DFT results

When a Cl atom (bonded to 3 Cu of the surface; one of 2 alike) of reacted InCl3 (split into ClIn (on Cu) and 2 × Cl (on Cu)) on Cu(111) (clean surface) (coverage 1.14 per nm²) is calculated with r²SCAN+rVV10 (remark: other products may be lower), the length of the shortest bond from chlorine to surface copper is 2.35 Å, the longest Cl–Cu bond length to the surface is 2.38 Å and the height h above the top non-H atom of the adsorbate-free slab is 1.9 Å.